DFT results

amorphous phase of InGaZnO4 (3 K/ps quench), Ga atom (bonded to 4 O; 3.02 Å from the defect) at interstitial H (charge -1; as H on metal; nearest metals Zn at 1.7 Å, Ga at 1.8 Å, Ga at 3.0 Å, Zn at 3.3 Å and Ga at 3.3 Å) / HSE06 on r2SCAN geometries (remark: such values missed their lab check; a learned potential made the glass; usually not the lowest form at this charge; includes a lasting rearrangement of the glass) / quadrupole coupling C_Q of ⁷¹Ga 20.3 MHz